Simulation summary

- amorphous WO3 with 4.1 OH per nm² (a model of tungsten's native oxide) versus amorphous HfO2 with 6.7 OH per nm², initial uptake of MoO2Cl2 after the inhibitor butanethiol (100 Pa; a full layer wherever it stays), precursor at 10 Pa: transition-state theory on r2SCAN+rVV10 (no better than guessing on published processes) (remark: this method missed its lab check on sticking probabilities; first steps on ideal surfaces, not a film's selectivity; one patch of a glass that a learned potential made; the limits are for a further step that takes 1 s or no time; this approach missed its lab check on selectivity; uptake on oxidised W is rough) lower limit of log10(uptake rate on oxidized W / uptake rate on HfO2) at 250 °C -2.2, upper bound on log10(rox-W/r_HfO2) at 250 °C 3.0